First-principles data

When a gallium dopant on an antimony site in monoclinic BiSbTe3 (P2/m, no. 10) (ordered alloy) is calculated with r²SCAN+rVV10 with HSE06 band edges (remark: an unsure finite-size correction; a lower state may be missing; such peaks were too low in GaN; this method missed its lab check on levels), the emission peak energy for radiative hole capture in charge state -2 is 0.25 eV.

When MoO2Cl2 adsorbed on bare Au(111) (coverage 0.86 per nm², intact) is calculated with rev-vdW-DF2 (remark: the same calculation in r2SCAN+rVV10 missed its lab check; the real surface's reconstruction is left out), the E_ad (negative values indicate attraction to the surface) is -0.45 eV.

We ran rev-vdW-DF2 on (CH3)3CNH2 adsorbed on Ru(0001) precovered with 3.1 Me-amd per nm² (1.59 nm² cell, Me-amd: N,N'-dimethylacetamidinate) (remark: this method missed its lab check on clean surfaces) and found that its adsorption energy, with more negative values meaning stronger binding is -0.36 eV.

When a complex of an iron dopant on a gallium site and a silicon dopant on a gallium site in β-Ga2O3 (C2/m, no. 12) (charge +1, spin 5/2, on the Ga site with 4 O at a mean 1.84 Å and the Ga site with 6 O at a mean 2.00 Å, about Cs symmetry, nucleus: O with 1 Si at 1.65 Å and 1 Fe at 2.10 Å, 2.1 Å from the atom with the most spin) is calculated with r²SCAN on HSE06 geometries, the oxygen-17 quadrupole coupling constant (QCC) is -3.34 MHz and the spin density integrated over the atom's Voronoi cell is 0.073 electrons.

When Ga on Al's site next to a vacancy of N in wurtzite AlN (P63mc) (charge +2, spin 1/2, about Cs symmetry, nucleus: Al with 3 N at 1.82 Å, 3.63 Å from the atom with the most spin) is calculated with r²SCAN on HSE06 geometries (remark: the isotropic part lacks core polarization), the a_iso(²⁷Al) is -5.73 MHz and the axial part b of the aluminum-27 hyperfine interaction (A∥ = A_iso + 2b) is 1.93 MHz.

We ran rev-vdW-DF2 on the reaction Hf(NH3)I3* → HfI3* + NH3* on Hf/N-terminated HfN(100) (remark: this method puts whole depositions too far uphill) and found that its reaction energy for separately adsorbed reactants and products is 0.03 eV.

When an O atom (bonded to 1 In and 2 Ga; 3.05 Å from the defect) at an O vacancy (charge 0; the missing O was bonded to 1 In and 2 Ga; nearest metals Ga at 1.6 Å, Ga at 1.6 Å, In at 2.3 Å, Ga at 3.5 Å and Ga at 3.8 Å) in a-InGaZnO (In:Ga:Zn = 2:3:1) is calculated with r2SCAN meta-GGA (remark: not checked against measurements; a learned potential made the glass; with the core hole its sign may differ), the initial-state contribution to the O 1s binding energy shift from the average over O atoms in the defect-free film is 0.10 eV and the defect-induced initial-state shift in the O 1s binding energy of the same atom is -0.16 eV.

When a complex of a silicon-on-carbon antisite defect and a silicon-on-carbon antisite defect in 4H-SiC (lowest-energy structure taken separately for each charge) is calculated with HSE06 hybrid DFT (remark: not checked against measurements), the double donor level (2+/+) above E_v is 0.86 eV, the pressure dependence of the (+2/+1) level above E_V, d(E_T − E_V)/dP is 14 meV/GPa and the d[E_C − ε(+2/+1)]/dP is -11 meV/GPa.

When cation-codoped polar orthorhombic HfO2 containing Ba (3.12% of cation sites) and Nb (6.25% of cation sites) (σ = 0, one Hf29Nb2BaO64 SQS supercell, coherent polarization reversal with polar/spacer layer exchange) is calculated with r²SCAN+rVV10, the mean anion shift relative to the cation sublattice is 0.578 Å and the mean effective charge of an anion over its switching displacement is -1.95 e.

We ran r2SCAN meta-GGA on a Ga atom (bonded to 4 O; 3.86 Å from the defect) at interstitial H (charge -1; as a hydroxyl; nearest metals Zn at 2.3 Å, Ga at 2.4 Å, Zn at 2.9 Å, Ga at 2.9 Å and Ga at 3.1 Å) in a-GaZnO (Ga:Zn = 2:1) (remark: such values missed their lab check; a learned potential made the glass; metals trap two of the electrons; includes a lasting rearrangement of the glass; the sign means little, as η is near 1) and found that its gallium-71 quadrupolar coupling C_Q is 15.0 MHz and its electric-field-gradient (EFG) asymmetry η is 0.94.

When the ligand transfer F* + SiHCl(CH3)2 → Cl* + SiHF(CH3)2, which hands Cl to a top Al atom (originally bonded to 5 F) on α-AlF3(11-20) (cell area 1.39 nm²) is calculated with transition-state theory on r²SCAN+rVV10 (remark: this method missed its lab check on barriers; a lower path may exist; the products lie above the transition state), the common logarithm of the reaction frequency per free site in s⁻¹ at 150 °C, gas supplied at 1 Torr is 2.2, the common logarithm of the reaction frequency per free site in s⁻¹ at 250 °C, gas supplied at 1 Torr is 1.8, the common logarithm of the reaction frequency per free site in s⁻¹ at 350 °C, gas supplied at 1 Torr is 1.5, the log10 of the first-order rate constant in s⁻¹ for reaction of the adsorbed reactant at 150 °C is 3.3, the log10 of the first-order rate constant in s⁻¹ for reaction of the adsorbed reactant at 250 °C is 5.0 and the log10 of the first-order rate constant in s⁻¹ for reaction of the adsorbed reactant at 350 °C is 6.2.

We ran HSE06 hybrid DFT on Sr on Hf's site next to interstitial Li in monoclinic HfO2 (P21/c) (charge 0, spin 1/2, about C1 symmetry, nucleus: O with 1 Li at 2.01 Å, 2 Hf at 2.02 to 2.10 Å, 1 O at 2.11 Å and 1 Sr at 2.46 Å, 2.11 Å from the atom with the most spin) (remark: this charge is never the stable one) and found that its ¹⁷O principal hyperfine coupling constant (smallest in magnitude) is 12.1 MHz, its intermediate-magnitude principal value of the ¹⁷O hyperfine tensor is 13.7 MHz, its largest-magnitude principal value of the ¹⁷O hyperfine tensor is -202 MHz and its core-polarization contribution to the ¹⁷O isotropic hyperfine coupling constant is 61.3 MHz.